DFT results

According to HSE06, the Ga–Ta complex (Ga(Zr)–Ta(Zr)) in monoclinic ZrO2 (P21/c) (charge +1, spin 1/2, about C1 symmetry, nucleus: Ta with 7 O at 1.95 to 2.26 Å, part of the defect, 4.1 Å from the atom with the most spin) (remark: transition-metal guests' couplings missed their lab check; a lower, rearranged state exists; the PAW potential made test molecules' isotropic parts too large; the isotropic part lacks core polarization; in a test radical the isotropic part was over 25% off the all-electron value) has a ¹⁸¹Ta principal hyperfine constant of smallest magnitude of 0.45 MHz, a principal ¹⁸¹Ta HFCC (second largest in magnitude) of 0.59 MHz and a tantalum-181 principal hyperfine parameter of greatest magnitude of 1.29 MHz.